DFT results

r²SCAN run on Nb3O24P6Ta [No. 146] (remark: has imaginary modes; may be too low, without LO-TO splitting) finished: highest phonon frequency ω_max = 1197 cm⁻¹
r2SCAN+rVV10 run on BaAu2SiS4 [I222] finished: highest phonon frequency ω_max = 521 cm⁻¹, frequency of the uppermost LO branch as q → 0 = 520 cm⁻¹, phonon band center = 205 cm⁻¹, equivalent Debye temperature for the first phonon frequency moment = 393 K, widest phononic band gap = 99 cm⁻¹, vibrational zero-point energy = 38.1 meV atom⁻¹
r2SCAN+rVV10 run on Ga2Te3 [Imm2] finished: highest phonon frequency ω_max = 243 cm⁻¹, frequency of the uppermost LO branch as q → 0 = 241 cm⁻¹, phonon band center = 126 cm⁻¹, equivalent Debye temperature for the first phonon frequency moment = 242 K, widest phononic band gap = 25 cm⁻¹, vibrational zero-point energy = 23.4 meV atom⁻¹; vs measured: Ga2Te3 (zinc-blende, F-43m): Debye temperature = 245 K (polycrystal, from elastic constants, sound velocities)
r²SCAN run on VBe12 [I4/mmm] finished: highest phonon frequency ω_max = 901 cm⁻¹, phonon band center = 508 cm⁻¹, equivalent Debye temperature for the first phonon frequency moment = 975 K, widest phononic band gap = 0 cm⁻¹, vibrational zero-point energy = 94.6 meV atom⁻¹, specific heat at constant volume at 298 K = 1.26 J/g·K
r2SCAN+rVV10 run on Br6GdK3 [No. 5] finished: highest phonon frequency ω_max = 186 cm⁻¹, frequency of the uppermost LO branch as q → 0 = 186 cm⁻¹
r2SCAN+U run on MnCrV4O12 [P1] (remark: may be too low, without LO-TO splitting) finished: highest phonon frequency ω_max = 965 cm⁻¹
r²SCAN run on FHHgO [No. 19] finished: highest phonon frequency ω_max = 2970 cm⁻¹, frequency of the uppermost LO branch as q → 0 = 2970 cm⁻¹, phonon band center = 589 cm⁻¹, equivalent Debye temperature for the first phonon frequency moment = 1129 K, widest phononic band gap = 1573 cm⁻¹, vibrational zero-point energy = 109.5 meV atom⁻¹
r²SCAN run on Ba4InNb3O12 [No. 229] (remark: has imaginary modes; may be too low, without LO-TO splitting) finished: highest phonon frequency ω_max = 766 cm⁻¹